Calculated properties

Compound  Space group  Functional  Formation energy [eV atom⁻¹]
Th3Pd2Al7  #166  DFT (r2SCAN)  -0.69
KCu4Se3  #123  DFT (PBEsol)  -0.35
Ce3SbTe2  #71  r2SCAN+rVV10  -1.61
Rb2CdSiSe4  #121  r2SCAN+rVV10  -1.03